Crystal & Space group & Case & Method & Remark & Result \\
\hline
Al(CH$_{3}$)F* → Al(CH$_{3}$)* + F* on the Al-terminated Ni$_{2}$Al$_{3}$(10$\bar{1}$1) surface & - & - & rev-vdW-DF2 & - & Al-F bond length in the transition state (breaking bond) 2.77 Å; absolute value of the transition-state imaginary frequency, frozen slab 99 1/cm; zero-point energy correction to the forward activation energy -0.02 eV \\
(101) surface of α-cristobalite SiO$_{2}$ with 4.9 Q³ silanols per nm² & - & reaction O-H* + O-AlMe2* → (O)2AlMe* + CH4 (later ligand exchange; following O-H* + AlMe3 → O-AlMe2* + CH4; the grafted Al is bonded to one O and one OH of the surface), cell area 1.63 nm² & r²SCAN+rVV10 & charges from the smooth valence density & Bader charge on the reacting O atom in the transition state -1.54 e; Bader charge on the reacting H atom in the transition state 0.53 e; Bader charge on the reacting Al atom in the transition state 2.40 e; Bader charge on the reacting C atom in the transition state -0.74 e \\
amorphous In-Ga-Zn-O (In:Ga:Zn = 3:1:2) & - & In atom (bonded to 6 O; 3.81 Å from the defect) at interstitial H (charge +1; as a hydroxyl; nearest metals In at 2.5 Å, Ga at 2.5 Å, In at 2.6 Å, In at 2.7 Å and Zn at 2.8 Å) & HSE06 on r²SCAN geometries & such values missed their lab check, which had only other elements; a learned potential made the glass & C_Q (e²qQ/h) of ¹¹⁵In 290 MHz \\
HfO2 & Pca21 & Al on Hf's site next to Ti on Hf's site, in its lowest form at each charge & DD-r²SCAN & the pair may not be bound; the supercell may bias an open shell's anisotropy; not checked against measurements & biaxial strain coefficient of the formation energy ((001) plane, tensile strain positive) in charge state -3, Fermi energy at the valence-band maximum -75 meV/%; dE_f/dε (uniaxial stress ∥ [100], tensile ε > 0, q = -3, E$_{F}$ = E$_{VBM}$) -2 meV/% \\